Simulation summary

Compound; Symmetry; measured; Theory; Result
C16H11BrO2; P-1; -; r2SCAN+rVV10; theoretical density 1.73 g cm⁻³
Sc2MgP2; P4/mbm; -; r2SCAN meta-GGA; calculated band gap 0.00 eV
Ti6NiZn5; Immm; -; r2SCAN meta-GGA; mean atomic volume 15.1 Å3/atom
CeCoH5; Cmcm; -; r2SCAN meta-GGA; "nearest-neighbour Co–H distance 1.55 Å; nearest-neighbour Ce–H distance 2.39 Å"
Ca2MnI6; R-3; -; r2SCAN+U+rVV10; ab-plane effective electron mass 1.1 mₑ
SrNi; R-3m; -; r2SCAN+rVV10; product of resistivity and electron mean free path along the least favourable axis 47.9 ×10⁻¹⁶ Ω m²
Zr6Pd5Au; C2/m; -; r2SCAN meta-GGA; "lightness in the CIE L*a*b* color space 78; CIELAB red-green coordinate a* 1; yellowness (b*) 15; CIELAB chroma C* 15"
La2SnO2S3; Pnma; La2SnO2S3 (orthorhombic): density = 5.37 g/cm³ (single crystal, calculated from lattice parameters); r2SCAN meta-GGA; "modulus of rigidity (G) 37.4 GPa; Young's modulus 94.9 GPa; Poisson's ratio 0.27; theoretical density 5.24 g cm⁻³; bulk modulus under hydrostatic loading 68.4 GPa; universal anisotropic index 0.15"
AgH4F5; I41/a; -; r2SCAN meta-GGA; "Ag-site V_zz -0.75 ×10²¹ V/m²; EFG asymmetry (Ag) 0.00; H-site V_zz 2.77 ×10²¹ V/m²; EFG asymmetry (H) 0.01; magnitude of C_Q(H) 0.192 MHz; highest nuclear quadrupole resonance frequency of hydrogen 0.144 MHz"
Eu2Pt3Sn5; Cmc21; -; r2SCAN meta-GGA; total DOS at the Fermi energy calculated with SOC 0.70 per eV per atom
CeEuAgTe2Se; Cmcm; -; r2SCAN+rVV10; mean atomic volume 29.1 Å3/atom
Ca2MgIn2; C2/m; -; r2SCAN meta-GGA; "stiffness matrix element C44 25.1 GPa; stiffness matrix element C55 16.7 GPa; stiffness matrix element C66 29.4 GPa; stiffness matrix element C15 6.4 GPa; stiffness matrix element C25 -5.5 GPa; stiffness matrix element C35 7.8 GPa"
Y3Co7Al2; R-3m; -; r2SCAN meta-GGA; "nearest-neighbour Co–Al distance 2.44 Å; Co–Co nearest-neighbor distance 2.45 Å; nearest-neighbour Y–Co distance 2.91 Å; nearest-neighbour Y–Al distance 2.99 Å"
DyNi4As2; P42/mnm; -; r2SCAN meta-GGA; "intraband plasma frequency 2.85 eV; v_F,rms 2.53 ×10⁵ m/s; interconnect figure of merit ρλ 17.3 ×10⁻¹⁶ Ω m²; minimum plasma frequency 2.42 eV; ħω_p (max) 3.54 eV; resistivity scaling figure of merit ρλ for the best axis 11.9 ×10⁻¹⁶ Ω m²"
Ni5B3; I4/mcm; -; r2SCAN meta-GGA; "bare intraband plasma frequency ħω_p 3.61 eV; minimum unscreened plasma energy over polarizations 2.82 eV; first (lowest) plasmon energy 10.67 eV; Q_LSP (−ε′/ε″) at 633 nm 0.58; fraction of incident sunlight absorbed by an opaque specimen 36 %; visible transmittance T_vis at a film thickness of 10 nm 28 %"
BaTaNbS6; P3; -; r2SCAN+rVV10 shifted to the HSE06 gap; "calculated absorption onset relative to the band gap 0.22 eV; direct absorption edge (α = 10 μm⁻¹) 2.10 eV; linear absorption coefficient (direct transitions, 589 nm) 10 per μm; ideal solar conversion efficiency of a 0.5 micron thick PV cell without phonon-assisted absorption 19.6 %"